First-principles data

When ordered Cd$_{0.875}$Mg$_{0.125}$Se (P3m1, #156) is calculated with GGA-PBE, the hole effective mass m$_{h}$* harmonically averaged over directions is 0.240 m₀.
When ordered Sc$_{0.5}$Al$_{0.5}$N (P4/mmm, #123) (-1.6% biaxial strain parallel to (110)) is calculated with r²SCAN, the hole effective mass m$_{h}$* harmonically averaged over directions is 0.325 m₀, the energy relative to the unstrained structure is 8.322 meV atom⁻¹ and the avg. in-plane stress (+ = tension) is -8.333 GPa.